DFT results

a mean-field microkinetic model on optB88-vdW//rev-vdW-DF2 (worse than guessing on published processes) predicts that thermal ALD of Rh on Rh(211) from RhCp(CO)2, then NH3 (doses: 10 Pa for 2 s then 100 Pa for 10 s, with 5 s purges) (remark: this model missed its lab check; every site acts as a step edge in the model; the precursor already loosens a ligand as it lands; the model has no sink for the precursor's carbon, so any that stays limits growth; self-limited growth) has a net Rh gain per ALD cycle at a substrate temperature of 400 °C of 3.2 atoms/nm².